reaction Co(acac)2* → Co(acac)* + acac* on Co/Si-terminated CoSi(100) precovered with 14.1 Si per nm², 1.56 nm² cell, acac: acetylacetonate
functional: harmonic transition-state theory on r2SCAN+rVV10//rev-vdW-DF2
remark: the same calculation in rev-vdW-DF2 missed its lab check on clean surfaces' barriers; the surface itself rearranges; an adsorbed state may be short-lived; the energy of spin polarization is rev-vdW-DF2's; DFT didn't follow the whole path; the slab's lower magnetic state isn't used; may be too fast, as any rise to the separated fragments isn't counted; may be off by tenths of an eV, from the treatment of spin; may be bound too weakly, as this method favours another spin
log10 of the forward rate coefficient in s⁻¹ at 200 °C: 2.4
log10 of the forward rate coefficient in s⁻¹ at 300 °C: 4.4
log10 of the forward rate coefficient in s⁻¹ at 400 °C: 5.7

reaction Mo(PhMe)2* → Mo(cyclo[C(CH2)CHCHCHCHCH])(PhMe)* + H* on Mo(110) precovered with 1.1 PhMe per nm², periodic surface cell of 1.75 square nanometres
functional: harmonic transition-state theory on r2SCAN+rVV10//rev-vdW-DF2
remark: the same calculation in rev-vdW-DF2 missed its lab check on clean surfaces' barriers; the barrier may be far too high, as the path may not begin at the reactant's lowest pose; may be too fast, as any rise to the separated fragments isn't counted
log10 of the forward rate coefficient in s⁻¹ at 200 °C: 9.7
log10 of the forward rate coefficient in s⁻¹ at 300 °C: 10.4
log10 of the forward rate coefficient in s⁻¹ at 400 °C: 10.8

elementary reaction Ta(CH₃)₃(NH₂)Cl₂* + H* → Ta(CH₃)₂(NH₂)Cl₂* + CH₄* on ε-TaN(101̄1) with N termination
functional: harmonic transition-state theory on rev-vdW-DF2
remark: this method missed its lab check on barriers; a bond is so stretched that an adsorbate may be little more than its pieces; a pose with a barely broken bond is lower; the barrier may be far too high, as the path may not begin at the reactant's lowest pose; the path may not begin at the reactant's pose; no saddle, as the path falls straight to the products
log10 of the forward rate constant in s⁻¹ at 200 °C, per site at unit coverages: -1.4
log10 of the forward rate constant in s⁻¹ at 300 °C, per site at unit coverages: 1.1

the reaction NH2* → NH* + H* on Si-terminated HfSi(210) (axes b < c < a)
functional: harmonic transition-state theory on RPBE//rev-vdW-DF2
log10 of the forward rate coefficient in s⁻¹ at 200 °C: 2.9
log10 of the forward rate coefficient in s⁻¹ at 300 °C: 4.7
log10 of the forward rate coefficient in s⁻¹ at 400 °C: 5.9
log10 of the reverse reaction rate per site in s⁻¹ at unit coverages and 300 °C: 0.5